Calculated properties

Sc6Co3In2Ga (space group Cmmm)
functional: DFT-PBEsol
energy of mixing from Sc2CoIn and Sc2CoGa in the P4/mmm structure: 13.93 meV/atom
Poisson's ratio (Hill average): 0.292
longitudinal speed of sound in a polycrystal: 5.160 km/s
transverse speed of sound in a polycrystal: 2.798 km/s
elastic Debye temperature: 357.1 K